Calculated properties

Zn4SeS3 [P-43m], interstitial Al, an ordered alloy by r²SCAN (remark: the guest may have taken a host atom's site) => shortest Al–S separation, defect charge +1 2.36 Å
GaInZnO4 [R3m, #160], substitutional Ir impurity at the In site, ordered model, neutral, 1e20 defects/cm³ by HSE06 (partly with r²SCAN force constants) + T-matrix and Boltzmann transport (remark: the same calculation in r2SCAN missed its lab check; the real, disordered material conducts heat much less well) => mean phonon-defect scattering rate at 0.5 THz (force-constant perturbation only) 0.0039 ns⁻¹, mean phonon-defect scattering rate at 1 THz (force-constant perturbation only) 0.057 ns⁻¹, mean phonon-defect scattering rate at 1.5 THz (force-constant perturbation only) 0.28 ns⁻¹, mean phonon-defect scattering rate at 2 THz (force-constant perturbation only) 0.88 ns⁻¹, mean phonon-defect scattering rate at 3 THz (force-constant perturbation only) 32 ns⁻¹, mean phonon-defect scattering rate at 4 THz (force-constant perturbation only) 27 ns⁻¹
amorphous In-Ga-Zn oxide (In:Ga:Zn = 3:2:1), O atom (bonded to 2 In and 1 Ga; 3.09 Å from the defect) at an O vacancy holding one H (charge +1; as H on metal; the missing O was bonded to 1 In, 1 Ga and 2 Zn; nearest metals In at 2.0 Å, Zn at 2.1 Å, Zn at 2.3 Å, Ga at 2.5 Å and In at 3.6 Å) by r²SCAN (remark: such values missed their lab check; a learned potential made the glass; includes a lasting rearrangement of the glass) => NQCC C_Q for ¹⁷O 3.82 MHz, quadrupolar asymmetry parameter η_Q 0.17
amorphous indium gallium zinc oxide with an atomic ratio of In:Ga:Zn = 1:3:6, H on metal at an O vacancy holding two H (charge 0) by LAK on r²SCAN geometries (remark: such values missed their lab check, which had only other elements; a learned potential made the glass; some sites include a lasting rearrangement of the glass) => magnitude of the ²H quadrupole coupling constant C_Q (e²qQ/h), mean of 4 sites bonded to 2 Zn 0.061 MHz